Calculated properties

reaction Ir(MeCp)(cod)* → Ir(cod)* + (MeCp)* on Ir(111) precovered with 5.6 NH per nm², 1.61 nm² cell, cod: 1,5-cyclooctadiene by rev-vdW-DF2 (remark: the layer has a lower arrangement that the search missed; the search may have missed a lower arrangement of the layer; DFT didn't follow the whole path) => transition-state Ir–C bond length for the bond being broken 2.19 Å, absolute value of the transition-state imaginary frequency, frozen slab 51 1/cm, q_ads(TS), net Bader charge 0.01 e, zero-point energy correction to the forward activation energy -0.05 eV